First-principles data

[binary-encounter-Bethe (BEB) theory on G0W0 levels//ωB97X-D3(BJ)] gaseous Nb(NtBu)(NEt2), name: (tert-butylimido)(diethylamido)niobium (remark: not checked against measurements; a ground state's spin is unsure): maximum of the total ionization cross section σ_ion(E) for electron collisions = 36.1 Å², electron energy at the peak of the ionisation cross section = 70 eV
[RPBE ΔSCF on r2SCAN+rVV10 geometries] bare Ir(111), W atom (bonded to 6 Cl, and to Ir of the surface) of intact adsorbed WCl6, coverage 0.98 per nm² (remark: not checked against measurements; at best metastable, as a reacted form is lower; less sure for a transition metal in a compound): shift in W 4f7/2 core ionisation energy (binding energy plus adsorbate-free surface work function) relative to tungsten attached to 6 Cl in WCl6 gas = -4.29 eV
[r2SCAN+rVV10 on rev-vdW-DF2 geometries] bare hex-La2O3(0001), ordered monolayer of the amine C8H19N (R-NH2 → RNH2*, R = octyl), 2.99 molecules/nm², 2 per cell (remark: this kind of calculation missed its lab check; such changes were mostly too negative): coating-induced work function change Δφ from the vacuum level shift under flat-band conditions = -1.12 eV
[r2SCAN] unsaturated Si bond on an Si atom bonded to one Ge, one O and one Si near the interface of HfO2/SiO2 on Si0.5Ge0.5(001) with the in-plane lattice constant of Si, 0.4 Å into the Si0.5Ge0.5 from interface 4, the lower (001) face of Si0.5Ge0.5 against SiO2, total charge 0, reaction: Si• + H2O → Si-OH + H (remark: one path at one site in one model; the released atom ends up bonded, not free; not checked against measurements): energy of the initial state with respect to the neutral dangling bond plus free H2O = -1.38 eV, final-state energy relative to the isolated neutral dangling bond and gas-phase H2O = -1.61 eV
[HSE06 on r2SCAN geometries] amorphous mixed oxide of indium, gallium and zinc in the atomic proportions 1:1:2, Ga atom (neighbours O at 1.89, 1.96 and 2.20 Å; H at 1.79 Å; nearest metal Ga at 2.83 Å; 1.79 Å from the defect) with the most spin in its sphere at an O vacancy holding one H (charge 0; as H on metal; the missing O was bonded to 1 In, 1 Ga and 1 Zn; nearest metals In at 2.0 Å, Zn at 2.2 Å, Ga at 2.4 Å, Zn at 3.1 Å and Zn at 3.2 Å) (remark: not checked against measurements; a learned potential made the glass; it may ionize in a larger cell; this method's Ga and In couplings were 30 to 70% too small in two measured radicals; the isotropic part lacks core polarization; this form is never the stable one in HSE06): isotropic average Tr(A)/3 of the ⁶⁹Ga hyperfine tensor = 3760 MHz, gallium-69 principal hyperfine value of least magnitude = 3702 MHz, intermediate-magnitude ⁶⁹Ga A-tensor principal component = 3710 MHz, principal ⁶⁹Ga HFCC (largest in magnitude) = 3867 MHz
[PBEsol on HSE06 geometries] HfO2 on Si(001), Si dangling bond (backed by two Si and one O) (charge +1; 0.9 Å into the Si from the interface; nearest its centre are Si at 0.0 Å, O at 1.6 Å and Si at 2.3 Å) in a stack (remark: atoms' shifts narrowly missed their lab check; one small model of the interface): defect-induced initial-state Si 2p CLS of a single atom at 0.0 Å from the centre of the defect = 1.30 eV, defect-induced initial-state O 1s CLS of a single atom at 1.6 Å from the centre of the defect = 0.80 eV, defect-induced initial-state Si 2p binding-energy shift for one atom 2.3 Å from the defect center (lower-valued of 2 site types at that distance) = 0.57 eV, initial-state ΔBE(Si 2p) due to the defect (single atom, higher ΔBE of 2 site types 2.3 Å from defect center) = 0.65 eV, defect-induced initial-state Si 2p CLS of a single atom at 3.0 Å from the centre of the defect = 0.36 eV, defect-induced initial-state Si 2p CLS of a single atom at 3.2 Å from the centre of the defect = 0.49 eV
[r2SCAN-D4/SMD//B3LYP-D4] conversion of HF and Si(OH)3(CH2F) to CH3F and SiF(OH)3 in an aqueous medium, un-ionized molecules at 1 M in pure water, without explicit solvation (remark: checked against only a few measurements; the continuum hydrates HF too weakly): G(products) − G(reactants) at 25 °C = -161.5 kJ mol⁻¹
[TASK] interstitial oxygen near the interface between amorphous SiO2 and amorphous InGaZnO4 in model 2, in InGaZnO4 (amorphous), d = 4.0 Å from interface 2, bonded neighbours 2 In + 1 Zn and 2 In + 1 Zn in charge states +1 and -2, respectively (remark: one site in one model; the glass itself may hold the carrier; the defect moves or rebonds away from this site; the same calculation in HSE06 missed its lab check): Et − Ev (+1/0), a-InGaZnO4 = 0.16 eV
[ωB97X-D3(BJ)] the gas-phase protolysis RuCl3I + HI → RuCl2I2 + HCl: interatomic distance R(H-Cl) of the newly created bond in the second product = 1.28 angstrom, second-product Mayer bond order for the newly created H–Cl bond = 0.99
[rev-vdW-DF2] reaction Rh(EtCp)(CO)2* → Rh(EtCp)(CO)* + CO* on Rh(111) precovered with 5.7 NH per nm², simulation cell of 1.57 nm² in the surface plane: stretched Rh-C bond length in the TS geometry (bond breaking) = 2.55 angstrom, imaginary frequency of the transition state (magnitude, rigid slab) = 149 cm⁻¹, net charge on the adsorbate at the saddle point (Bader partitioning) = -0.28 e, ΔZPE‡ (forward) = -0.01 eV
[rev-vdW-DF2] As_Se in a penta-PdSe2 single layer without substrate: ground-state charge for electron chemical potential at midgap = 0.00 e
[rev-vdW-DF2] clean Si0.5Ge0.5(001) (2 × 1), band of the symmetric C-H stretch of CH3 bonded to Si (one mode per cell) at the reacting site after the step SiH3CH3(g) → SiH2CH3* + H* (at the two atoms of one dimer (bare Si and bare Si)), lateral cell size 2.5 nm² (remark: the product may have lower forms): average interatomic distance in the bonds that stretch = 1.102 angstrom
[rev-vdW-DF2] one hydrogen atom incorporated on the ruthenium sublattice of RuAl at 4.2 Å below the Al/Ru-terminated (110) face, H off-centre in the vacancy, vacancy formation energy included (remark: this method missed its lab check on pure metals): E_f(H_Ru) with μ_H = ½ E(H2, g) and μ_Ru from bulk Ru = 1.54 eV
[HSE06 on r2SCAN geometries] amorphous mixed oxide of indium, gallium and zinc in the atomic proportions 2:1:1, O vacancy with one H 3.2 Å away (charge 0; as H on metal; the missing O was bonded to 2 Ga and 1 Zn; the metals nearest to the vacant site are Ga at 1.8 Å, In at 1.9 Å, Zn at 1.9 Å, Ga at 3.2 Å and Ga at 3.3 Å) (remark: not checked against measurements; a learned potential made the glass; this form is never the stable one in HSE06): square root of the second central moment of the full EPR spectrum due to In, Ga and H hyperfine interactions = 107.6 mT, standard deviation of the complete electron paramagnetic resonance line shape from hyperfine coupling to all indium, gallium and hydrogen nuclei but the single largest contributor = 67.2 mT, participation ratio (PR) of the spin density as a fraction of a roughly 170-atom cell = 0.041
[RPBE] WC (P-6m2), WC-type structure, under a constant hydrostatic tension of 2 GPa, in tension along [0001], other stresses relaxed, stress and strain counted from the hydrostatic state (remark: not checked against measurements; in r2SCAN an instability sets in before the peak): ideal tensile strength (first maximum of the true stress) = 99.0 GPa, engineering strain corresponding to the ideal tensile strength = 27.5 %
[DD-r2SCAN] GaN (gallium nitride), Nb substituting for Ga, lowest-energy configuration for each charge state (remark: not checked against measurements): defect relaxation volume in charge state +1 at EF = E_VBM = 6.1 Å³, V_rel (q = +1, EF = CBM) = 12.1 Å³, strain derivative of the defect formation energy, dE_f/dε, for biaxial tension in the (001) plane, q = +1, EF at the VBM = -194 meV/%, dE_f/dε for uniaxial stress ∥ [100] (ε > 0 in tension, q = +1, EF = E_VBM, min. over orientations) = -74 meV/%, max. dE_f/dε over orientations (uniaxial stress ∥ [100], tensile ε > 0, q = +1, EF = E_VBM) = -49 meV/%
[r2SCAN molecular dynamics] initially bare cubic TaN(100), then modified (added F: 1.3 per nm²), recoil ejection of F from the surface, kick along the outward normal to the F atom, which has 1 F-Ta bond to the surface and is outermost, 0.77 nm² cell at 0 K (remark: not checked against measurements; the fragment may still share charge with the slab where its flight was stopped): critical recoil energy = 6.11 eV, threshold recoil energy divided by the unrelaxed removal energy = 0.99
[optB86b-vdW on r2SCAN geometries] Mo2C (dimolybdenum carbide) (Pbcn), vacancy-mediated Hf diffusion, replacing molybdenum, paired with a molybdenum vacancy, with a < c < b (remark: not checked against measurements): impurity–vacancy binding energy (positive if attractive) = 0.04 eV
[r2SCAN+rVV10//rev-vdW-DF2] the reaction Cu(hfac)(cod)(g) + 13/2 H2O2(g) → Cu(s) + cyclo[CH2CHCHCH2CHCHCHCH](g) + 5 CO2(g) + 5 H2O(g) + 6 HF(g), cod: 1,5-cyclooctadiene, hfac: hexafluoroacetylacetonate (remark: this method missed its lab check, putting depositions too far uphill): reaction energy without zero-point or thermal corrections = -21.07 eV, ΔG_rxn (200 °C, each gas at 1 bar) = -28.04 eV, ΔG_rxn (300 °C, each gas at 1 bar) = -29.39 eV, ΔG_rxn (400 °C, each gas at 1 bar) = -30.73 eV
[HSE06] 4H-SiC (P63mc), S on C's site next to a vacancy of Si, 4H polytype, charge -1, spin 1/2, on the hexagonal site of C and the quasi-cubic site of Si, about C1 symmetry, nucleus: Si with 4 C at 1.85 to 1.89 Å, 1.85 Å from the atom with the most spin: spin-up minus spin-down electron count in the atom's Voronoi cell = 0.016 electrons, site-projected net spin of s character (PAW sphere) = -0.004 electrons, net p-electron spin within the atom's projector augmented-wave sphere = -0.007 electrons, d-orbital spin population in the atom's PAW sphere = 0.013 electrons
[r2SCAN] corundum (alumina), La substituting for Al next to Ca substituting for Al, charge -1, atom: O with 2 Al at 1.78 to 1.89 Å, 1 La at 2.12 Å and 1 Ca at 2.24 Å, 2.1 Å from the defect: ground-state q_Bader(O) = -1.52 e, shift in the QTAIM atomic charge of O from its value in the defect-free crystal = 0.15 e
[HSE06] HfZrO4 (Pc), Al on Hf's site next to Ti on Hf's site, an ordered alloy, in its lowest form at each charge (remark: not checked against measurements): E_f(strained) − E_f(unstrained) for q = -1 at EF = E_VBM, hydrostatic ΔV/V0 = -1.5% = -115 meV, E_f(strained) − E_f(unstrained) for q = -1 at EF = E_VBM, hydrostatic ΔV/V0 = +1.5% = 79 meV, formation enthalpy change of the defect in charge state -1 with -2% equibiaxial strain in the (001) plane, Fermi energy at the valence-band edge = -260 meV, formation enthalpy change of the defect in charge state -1 with +2% equibiaxial strain in the (001) plane, Fermi energy at the valence-band edge = -59 meV, formation energy change ΔE_form at the VBM for defect charge -1 (uniaxial stress ∥ [100], -1% strain) = 18 meV, formation energy change ΔE_form at the VBM for defect charge -1 (uniaxial stress ∥ [100], +1% strain) = -50 meV
[ωB97M-V//ωB97X-D3(BJ)] gaseous W(C2H4)(CO)5⁻, in loosely held pieces, anion of: pentacarbonyl(ethylene)tungsten: ground-state spin multiplicity (2S + 1) = 2
[r2SCAN on HSE06 geometries] HfO2 (hafnium oxide) (Pca21), La substituting for Hf next to C substituting for O, charge state 0, total spin 1/2, O site with CN = 4 (avg. O–Hf 2.18 Å), point group ≈ C1 (remark: the electron may be partly the host's own): total spin-up minus spin-down population of the C atoms = 0.59 electrons, total spin-up minus spin-down population of the Hf atoms = 0.10 electrons, total spin-up minus spin-down population of the La atoms = 0.02 electrons, total spin-up minus spin-down population of the O atoms = 0.29 electrons